Formula & Case & Functional & Remark & log₁₀ of the net reaction rate per surface site (s⁻¹) at 150 °C, side reactions ignored & log₁₀ of the net reaction rate per surface site (s⁻¹) at 250 °C, side reactions ignored & log₁₀ of the net reaction rate per surface site (s⁻¹) at 350 °C, side reactions ignored \\
\hline
clean Cu(111) & reaction Ta(NtBu)(NMe2)3 → C10H26N4Ta* + H* (by C-H scission; Ta(NtBu)(NMe2)3 = (tert-butylimido)tris(dimethylamido)tantalum) at a full inhibitor layer of butanethiol (bound by BuSH → C4H9S* + ½ H2; 6.1 per nm²), 1.48 nm² cell, gas at 10 Pa & transition-state theory on rev-vdW-DF2//r2SCAN+rVV10 & not checked against measurements; a surface atom is drawn up, over an unknown barrier; from a constrained structure, not a true saddle; the final products' energy is unknown; with estimated vibrations & -45.7 & -37.9 & -32.6 \\